MgHf4Zn (P4/mmm)
functional: PET-OMat-S (machine-learned potential)
maximum zone-centre vibrational frequency of the computational cell: 218.6 cm^-1

HfTaN (P4/nmm)
functional: PET-OMat-S (machine-learned potential)
maximum zone-centre vibrational frequency of the computational cell: 561.6 cm^-1

GeSi3 (C2/m)
functional: r2SCAN
maximum zone-centre vibrational frequency of the computational cell: 507.4 cm^-1

La2Se3 (dilanthanum triselenide) (Pnma)
functional: MACE-MPA-0+D3(BJ) (machine-learned potential)
maximum zone-centre vibrational frequency of the computational cell: 187.4 cm^-1